DFT results

When oxygen vacancy, amorphous InGaZnO4, 3 K/ps cooling (mean over O sites bonded to 1 In + 2 Ga + 1 Zn) is calculated with r²SCAN (remark: a learned potential made the glass; not checked against measurements), the energy relative to the average O site (charge +2) is -0.20 eV. We ran r²SCAN on interstitial hydrogen in amorphous indium gallium zinc oxide (In:Ga:Zn = 3:1:2) (mean over O sites bonded to 2 In + 2 Zn) (remark: a learned potential made the glass; not checked against measurements) and found that its energy relative to the average O site (charge +1) is 0.02 eV. We ran r²SCAN on interstitial H in amorphous Ga-Zn oxide (Ga:Zn = 5:1) (mean over O sites bonded to 3 Ga + 1 Zn) (remark: a learned potential made the glass; not checked against measurements) and found that its energy relative to the average O site (charge +1) is 0.23 eV. When O-vacancy defect in a-In-Ga-Zn-O of metal composition In:Ga:Zn = 2:1:2 (atomic) (mean over O sites bonded to 3 In + 1 Ga) is calculated with r²SCAN (remark: a learned potential made the glass; not checked against measurements), the energy relative to the average O site (charge +2) is -0.10 eV. We ran r²SCAN on interstitial H in amorphous In-Ga-Zn oxide (In:Ga:Zn = 2:1:1) (mean over O sites bonded to 1 Ga + 2 Zn) (remark: a learned potential made the glass; not checked against measurements) and found that its energy relative to the average O site (charge +1) is -0.27 eV. We ran r²SCAN on an O vacancy in amorphous In-Ga-Zn oxide (In:Ga:Zn = 1:3:2) (mean over O sites bonded to 3 Ga) (remark: a learned potential made the glass; not checked against measurements) and found that its energy relative to the average O site (charge +2) is 0.23 eV. When interstitial hydrogen in amorphous indium gallium zinc oxide (In:Ga:Zn = 1:3:6) (mean over O sites bonded to 2 In + 1 Ga + 1 Zn) is calculated with r²SCAN (remark: a learned potential made the glass; not checked against measurements), the energy relative to the average O site (charge +1) is 0.04 eV.